DFT results

compound; symmetry; system; method; remark; result
the reaction 3 MoBr4(g) + 7 SiHCl3(g) + H2(g) → Mo3Si(s) + 6 SiBr2Cl2(g) + 9 HCl(g); -; -; rev-vdW-DF2; this method missed its lab check, putting depositions too far uphill; "ΔE_elec of reaction -0.43 eV; reaction free energy at 200 °C with each gas at 1 bar -2.57 eV; reaction free energy at 300 °C with each gas at 1 bar -2.99 eV; reaction free energy at 400 °C with each gas at 1 bar -3.41 eV"
bare Mo(110) surface against an AlN(0001) surface with mixed NH2/NH3 termination, three NH2 for every NH3 on the top Al atoms; -; initial uptake of bis(tert-butylimido)bis(dimethylamido)molybdenum with no inhibitor, under 10 Pa of precursor; transition-state theory on optB88-vdW//r²SCAN+rVV10 (no better than guessing on published processes); "r2SCAN+rVV10 missed its lab check on sticking probabilities; first steps on ideal surfaces, not a film's selectivity; this approach missed its lab check on selectivity; uptake on AlN may be too low; uptake on Mo(110) may be too high"; "log10 of the uptake rate ratio of Mo(110) to AlN at 150 °C 11.5; log10 of the uptake rate ratio of Mo(110) to AlN at 250 °C 11.2; log10 of the uptake rate ratio of Mo(110) to AlN at 350 °C 10.9"
the gas-phase ligand exchange WF6 + TiCl4 → WClF5 + TiCl3F; -; -; transition-state theory with Eckart tunneling on ωB97M-V//ωB97X-D3(BJ); not checked against measurements; "log10 of the reaction efficiency k/k_coll at 100 °C in the high-pressure limit -13.9; log10 of the reaction efficiency k/k_coll at 200 °C in the high-pressure limit -12.1; log10 of the reaction efficiency k/k_coll at 300 °C in the high-pressure limit -10.9; log10 of the reaction efficiency k/k_coll at 400 °C in the high-pressure limit -10.1"
substrate-free film of 16 cation layers cut parallel to (11-20) from a wurtzite-type AlN crystal (P63mc); -; without adsorbed species; r²SCAN+rVV10; this method missed its lab check; "surface relaxation of the metal-layer spacing d_7,8 compared with the bulk crystal (first layer outermost, mean of both surfaces) 0.0 %; surface relaxation of the metal-layer spacing d_8,9 compared with the bulk crystal (first layer outermost, mean of both surfaces) 0.0 %"
gas-phase dissociation P(tBu) → P + tBu; -; -; PBE0-D3(BJ)//ωB97X-D3(BJ); not checked against measurements; BDE at 0 K 2.39 eV
[Hf(C2O4)(OH)4]2− in water; -; "distorted octahedral, singlet, ligand bound by 2 carboxyl O; ligand, in any protonation state: oxalate"; B3LYP-D4/C-PCM with no outer waters; -; highest ν_harm 3848 cm^-1
α-cristobalite SiO2(101) with 4.9 Q³ silanols/nm²; -; "surface O atom (bonded to H and Si, and to Mg of the adsorbate; level with the adsorbate-free surface's top heavy atom) beside the adsorbed product of the step O-H* + MgCp2 → O-Mg(C5H5)* + CpH, 0.61 nm⁻² coverage"; r²SCAN ΔSCF on r²SCAN+rVV10 geometries; "its lab check passed, but had no case like this; the product may have lower forms"; "O 1s XPS binding energy referred to the vacuum level of the surface before adsorption and calibrated to a single measured peak 539.70 eV; O 1s CLS relative to the substrate component 1.73 eV; initial-state O 1s chemical shift referenced to the substrate signal 1.35 eV; core-hole screening contribution to the O 1s BE shift relative to the substrate signal 0.38 eV"
amorphous mixed oxide of indium, gallium and zinc in the atomic proportions 5:1:6; -; "O atom (neighbours Ga at 2.03 Å (which has 5 O), Zn at 2.07 Å (4 O), In at 2.13 Å (6 O), In at 2.25 Å (5 O); 2.52 Å from the defect) at an O vacancy holding two H (charge 0; as two H on metals; the missing O was bonded to 2 In and 1 Ga; nearest metals Ga at 1.8 Å, In at 2.1 Å, Zn at 3.0 Å, In at 3.2 Å and Zn at 3.4 Å)"; LAK ΔSCF on r²SCAN geometries; "not checked against measurements; a learned potential made the glass; includes a lasting rearrangement of the glass"; O 1s XPS binding energy shift vs. the mean over O atoms in the defect-free film -0.46 eV
the aqueous cleavage of the Ge-H bond of Ge(OH)3-H by F⁻; -; 3 further explicit waters, etchant at 1 mol/L, associative path; LC-ωPBE-D3(BJ)/SMD//B3LYP-D4; this method missed its lab check; product-complex free energy at 25 °C, referenced to the free reactants 7.4 kJ/mol
β-gallium sesquioxide; C2/m, no. 12; substitutional Mg on the Ga site (Mg_Ga), 4i Wyckoff site, 6 O neighbours, mean distance 2.00 Å; DFT-HSE06; "a lower state may be missing; the carriers may be the host's own; a charge may not be stable; the host's gap may be too narrow; not checked against measurements"; "(+/0) thermodynamic transition level above the valence band edge 0.46 eV; donor ionization energy (+/0) 3.76 eV"
amorphous mixed oxide of indium, gallium and zinc in the atomic proportions 1:1:4; -; In atom (bonded to 6 O at 2.12 to 2.57 Å), defect-free, melt-quenched sample 4; HSE06 on r²SCAN geometries; "such values missed their lab check, which had only other elements; a learned potential made the glass"; C_Q (e²qQ/h) of ¹¹⁵In 248 MHz
NiAl(110) (clean surface); -; Al atom (bonded to O and 2 C, and to Ni of the surface) of intact adsorbed AlMe2(OiPr), 1.08 nm⁻² coverage; r²SCAN ΔSCF on r²SCAN+rVV10 geometries; "its lab check passed, but had no case like this; its calibration, in a metal, may not carry over"; Al 2p3/2 core-electron binding energy (CEBE) from EF on a scale anchored to one measured line 72.43 eV